Computed values

Calculations on SrHgS$_2$ (R$\bar{3}$m) with r2SCAN with spin-orbit coupling yield a r2SCAN spin splitting at the valence band maximum of 0.000 meV, a r²SCAN linear spin-splitting constant α$_{VBM}$ of 0.00 eV Å, a Rashba contribution to the spin texture at the valence band edge (r2SCAN) of 0.00 %, a spin splitting at the bottom of the conduction band with the r2SCAN meta-GGA of 0.000 meV and a linear-in-k spin-splitting parameter of the conduction band edge from r²SCAN of 0.00 eV Å.
Calculations on Au$_2$(SeO$_3$)$_2$(SeO$_4$) (Cmc2$_1$) with r2SCAN with spin-orbit coupling yield a r2SCAN spin splitting at the valence band maximum of 9 meV, a r²SCAN linear spin-splitting constant α$_{VBM}$ of 0.11 eV Å, a Rashba contribution to the spin texture at the valence band edge (r2SCAN) of 70 %, a single-axis spin fraction at the valence band edge in r²SCAN of 96 % and an overall uniaxial spin fraction at the valence band maximum in r²SCAN of 96 %.